When the Nb1 Ni4 P2 (001) surface [P4_2/mnm, tetragonal] (d_slab = 7.0 Å) is calculated with SOGGA (remark: doubtful: it includes the strain energy of another functional's geometry), the surface energy is 2.49 J/m².

We ran r²SCAN+rVV10 on niobium replacing vanadium (Nb_{V}) in As2 Rb2 V1 [Ibam, orthorhombic] (1/6 substitution) and found that its calculated gap between filled and empty levels is 0.000 eV.

We ran DFT (PBEsol) on Nb2 Si2 Ti1 [P4/mbm, tetragonal] and found that its formation energy is -0.83 eV per atom.

We ran r2SCAN meta-GGA on the neutral rhodium vacancy (VRh) (site 2 of 4) in Mo1 Rh9 Ta2 [P4/mmm, tetragonal] (48 atoms per supercell, pure elements as reference) and found that its formation energy is 2.86 eV.

When Zr2AgSe4 [I41/amd] is calculated with HSE06 hybrid DFT, the density of states within about 0.4 eV of the Fermi level is 0.375 states/eV per atom.

We ran r²SCAN-L on the Ni1 Si2 Y1 Zn1 (100) surface [I-4m2, tetragonal] (d_slab = 7.8 Å) and found that its density of states within about 0.2 eV of the Fermi level is 0.516 states/eV per atom.

When Co5 Ni1 Pt4 [Cmmm, orthorhombic] is calculated with EAM (force field), the elastic Debye temperature is 289.7 K.

We ran r²SCAN+rVV10 on the Al1 Co3 Pt2 (101) surface [P4/mmm, tetragonal] (d_slab = 10.4 Å) (remark: doubtful: it includes the strain energy of another functional's geometry) and found that its surface energy is 2.41 J/m².

When a neutral interstitial copper atom (Cu_{i}) in ordered GaAs0.8Sb0.2 [I-4m2, tetragonal] (30 atoms per supercell, pure elements as reference) is calculated with r2SCAN meta-GGA, the formation energy is 2.08 eV.

We ran HSE12s on a slab cut parallel to the (001) plane of Ba2 Sr2 Zn1 (~13 Å thick, indexed on the ordered crystal's axes, outermost Sr replaced by La) and found that its calculated band gap is 0.00 eV.

When gold replacing platinum (AuPt) in Ga2 Ir1 La1 Pt1 [Cmme, orthorhombic] (1/6 substitution) is calculated with MS-B86bl, the density of states within about 0.4 eV of the Fermi level is 0.495 states/eV per atom.

When Ca1 Cu1 Si2 [Cmcm, orthorhombic] is calculated with HISS, the volume is 18.4 Å³ per atom.

We ran SCAN+rVV10 on a neutral Si vacancy in Ta2TiC2Si [I4mm] (30-atom cell) and found that its density of states within about 0.4 eV of the Fermi level is 0.372 states/eV per atom.

We ran HSE06 hybrid DFT on In substituting for Mg in MgLa2Cu4Si3 [P-4m2] (1 in 4) and found that its density of states within about 0.4 eV of the Fermi level is 0.309 states/eV per atom.

We ran SG4 on the (11-20) surface of TlCdInBr6 [P312] (14.0 Å film) and found that its electron affinity is 4.06 eV.

When zirconium replacing tantalum (ZrTa) in α-Ta2C [P-3m1, trigonal] (1/18 substitution) is calculated with SCAN+rVV10 (remark: doubtful: it includes the strain energy of another functional's geometry), the substitution energy is 0.06 eV.